Simulation summary

PBEsol on rescaled r²SCAN geometries gives the bound Br–vacancy pair, with the vacancy on the Al site, in gold dialuminide (Fm-3m) (Br neighboring 4 Au and 6 Al, vacancy creation included, reference states: Br2(g) for added Br, elemental aluminum for removed Al) (remark: not checked against measurements) an energy of solution ΔE_sol (ZPE not included) of 2.06 eV and a solution energy including r2SCAN zero-point energy of 2.07 eV.

DFT (r2SCAN) predicts that Mg at the Σ3 (111)[1-10] symmetric tilt grain boundary (coherent twin) in fcc Cu (substituting for Cu, 1.51 solute atoms per nm²) (remark: the solute's site lies off the boundary plane) has a minimum Mg-Cu distance of 2.58 Å, a q_Bader(Mg solute) of 1.59 e and a GB expansion along the plane normal, referenced to the clean GB of 0.04 Å.